DFT results

1. CuTaO3 in Cmcm, neutral Cu vacancy, 30-atom cell: DFT-PBEsol net spin magnetization integrated over the cell 1 μ_B, highest spin magnetic moment among all atomic sites 0.263 μ_B
2. SnZnAs₂ in P3m1, #156: HSEsol calculated bandgap energy 0.0 eV; vs experiment: SnZnAs2 (I-42d): band gap = 0.67 eV
3. TiNbHfGeO₈ in P222, #16: MACE-MPA-0 (machine-learned potential) max. Γ phonon freq. (computed cell) 711.3 cm⁻¹
4. anti-CdI2-type Ti2O in P-3m1, W substituting for Ti, 5.56% W: DFT-PBE lattice constant a 2.975 Å, unit-cell parameter c 4.821 Å, mean distance between the dopant and its 3 nearest neighbours 2.242 Å, atomic volume change ΔΩ/Ω0 -0.020 %